the bond scission of adsorbed CH2CHCH that gives C2H2* and CH2* on the Al-terminated (10-11) surface of Ni2Al3 was studied in harmonic transition-state theory on r2SCAN+rVV10//rev-vdW-DF2 (remark: the same calculation in rev-vdW-DF2 missed its lab check on barriers), where its log10 of the rate constant of the forward reaction in s⁻¹ at 200 °C equals 2.2, its log10 of the rate constant of the forward reaction in s⁻¹ at 300 °C equals 4.1, its log10 of the rate constant of the forward reaction in s⁻¹ at 400 °C equals 5.4 and its 300 °C reverse rate constant per site at unit coverages, log10(k/s⁻¹) equals 0.0. Within LAK on r2SCAN geometries, an In atom (bonded to 6 O; 2.40 Å from the defect) at interstitial H (charge +1; as a hydroxyl; nearest metals In at 2.4 Å, In at 2.4 Å, In at 2.7 Å, Ga at 2.7 Å and Ga at 2.9 Å) in a-InGaO (In:Ga = 2:1) (remark: such values missed their lab check, which had only other elements; a learned potential made the glass) is found to have a ¹¹⁵In quadrupolar coupling constant C_Q of 205 MHz. Within HSE06 on r2SCAN geometries, Sn-doped InSb (F-43m, 9.0×10²⁰ cm⁻³, 6.25% of In sites substituted) (without spin-orbit coupling, r2SCAN+rVV10 cell size and shape kept as before doping, periodically spaced neutral dopants) (remark: this method missed its lab check) is found to have an increase in the optical gap ΔEg,opt (undoped host, rigid bands, equal electron density) of 1.222 eV, a m*_opt (undoped host, rigid bands, same electron concentration) of 0.201 m0 and an unscreened intraband plasma energy ħω_p of the dopant-free host with the Fermi level rigidly shifted to the same electron density of 2.49 eV. Nb_Ni substitutional defect in amorphous Ni50Ta50 (averaged over the different sites) was studied in r²SCAN (remark: not checked against measurements; a learned potential made the glass; some hops end in hardly any well; only 1 site gave a value; sites were chosen for an easy hop of the host's atom), where its vacancy-mediated migration barrier into an adjacent Ni vacancy equals 2.73 eV. Within HSE06 on r2SCAN geometries, a Zn atom (bonded to 4 O; 2.20 Å from the defect) at an O vacancy holding one H (charge +1; as H on metal; the missing O was bonded to 2 In and 2 Zn; nearest metals Zn at 2.2 Å, Zn at 2.3 Å, In at 2.3 Å, In at 2.6 Å and In at 3.0 Å) in a-InZnO (In:Zn = 2:1) (remark: such values missed their lab check; a learned potential made the glass) is found to have a zinc-67 quadrupolar coupling C_Q of 25.5 MHz. The ligand transfer F* + SiI4 → I* + SiFI3, which hands I to a top Hf atom (originally bonded to 6 F) on HfF4(100) (1.52 nm² cell) was studied in transition-state theory on rev-vdW-DF2//r2SCAN+rVV10 (remark: r2SCAN+rVV10 missed its lab check on barriers), where its log10 of the rate of passing over the activation barrier in s⁻¹ per available site, gas reactant at 1 Torr, 150 °C equals -7.8, its log10 of the rate of passing over the activation barrier in s⁻¹ per available site, gas reactant at 1 Torr, 250 °C equals -6.5, its log10 of the rate of passing over the activation barrier in s⁻¹ per available site, gas reactant at 1 Torr, 350 °C equals -5.6, its log10 of the unimolecular rate constant in s⁻¹ at 150 °C, adsorbed state to transition state equals 0.2, its log10 of the unimolecular rate constant in s⁻¹ at 250 °C, adsorbed state to transition state equals 2.4 and its log10 of the unimolecular rate constant in s⁻¹ at 350 °C, adsorbed state to transition state equals 3.9. Within PBEsol ΔSCF on HSE06 geometries, an O atom (bonded to 1 Zn at 1.98 Å and 2 In at 2.01 to 2.03 Å; 3.0 Å from the defect's centre; 1.0 Å into the amorphous InGaZnO4 from the interface) at an O vacancy (charge 0; 2.2 Å into the amorphous InGaZnO4 from the interface) in a stack of all-amorphous SiO2-on-InGaZnO4 stack (remark: atoms' shifts narrowly missed their lab check; one small model of the interface) is found to have an O 1s XPS peak shift toward higher binding energy from the average position inside the amorphous InGaZnO4 before the defect is introduced of -0.08 eV, an O 1s core-level shift in the initial-state approximation, relative to the average for atoms inside the amorphous InGaZnO4 in the absence of the defect of -0.18 eV and an O 1s final-state shift, referenced to the mean peak position in the interior of the pristine amorphous InGaZnO4 of 0.10 eV. Within DD-r2SCAN, Au on Si's site next to interstitial Mn in diamond cubic Si [Fd-3m] (net spin 3 μB at charge +1 and 4 μB at charge 0) (remark: may be a broken-symmetry spin state; such barriers missed their lab check, and real ones can be far lower) is found to have a Marcus activation energy for electron capture by the defect in charge state +1 of 0.91 eV and a Marcus-theory energy barrier to hole capture, initial charge 0 of 0.37 eV. SiH2I2* → SiHI2* + H* on O-precovered, Si-terminated Mo3Si(110) (17.0 O/nm²) (slab cell with a surface area of 1.35 nm²) was studied in harmonic transition-state theory on optB88-vdW//rev-vdW-DF2 (remark: the same calculation in rev-vdW-DF2 missed its lab check on clean surfaces' barriers; the surface itself rearranges; the layer rearranges into a lower form than its reference; it may split as it lands; the layer has a lower arrangement that the search missed; the barrier may be too high, as the path starts above the reactants' lowest state; the saddle has no imaginary mode on a rigid slab; counts from the reactant's rearranged layer; the top may be too high, as its layer is in a higher form than the reactant's; the search may have missed a lower arrangement of the layer; may include a further rebuilding of the surface; the saddle is mainly another motion than the bond's breaking), where its log10 of the rate constant of the forward reaction in s⁻¹ at 200 °C equals -1.3, its log10 of the rate constant of the forward reaction in s⁻¹ at 300 °C equals 1.1 and its log10 of the rate constant of the forward reaction in s⁻¹ at 400 °C equals 2.7. the reaction NH* → H* + N* on Al/Co-terminated CoAl(110) precovered with 6.6 Al(CH3) per nm² (slab cell with a surface area of 0.91 nm²) was studied in harmonic transition-state theory on optB88-vdW//rev-vdW-DF2 (remark: the same calculation in rev-vdW-DF2 missed its lab check on clean surfaces' barriers; an adsorbed state may be short-lived; the barrier may be too high, as the path starts above the reactants' lowest state; the layer rearranges into a higher form than its reference, and a lower one may exist), where its log10 of the rate constant of the forward reaction in s⁻¹ at 200 °C equals -5.7, its log10 of the rate constant of the forward reaction in s⁻¹ at 300 °C equals -2.3 and its log10 of the rate constant of the forward reaction in s⁻¹ at 400 °C equals 0.1. the surface reaction HI_ad → H_ad + I_ad on Ru(0001) in the presence of 11.8 preadsorbed O per nm² (slab cell with a surface area of 1.02 nm²) was studied in harmonic transition-state theory on RPBE//rev-vdW-DF2 (remark: any barrier to entering the layer is left out; the saddle is mainly another motion than the bond's breaking), where its log10 γ (reaction probability per gas-phase collision with the surface, no blocking by the layer, 300 °C) equals -5.7. Within r2SCAN on HSE06 geometries, the (B_Ga–Mn_Ga) defect complex in wurtzite gallium(III) nitride [P63mc, No. 186] (charge 0, spin 2, about C1 symmetry, nucleus: Ga with 4 N at 1.95 to 1.96 Å, 3.18 Å from the atom with the most spin) (remark: the isotropic part lacks core polarization; in a test radical the isotropic part was over 25% off the all-electron value) is found to have a Fermi contact term for ⁶⁹Ga of 15.5 MHz and an axial hyperfine coupling constant b of ⁶⁹Ga (with A∥ = a + 2b) of 0.71 MHz.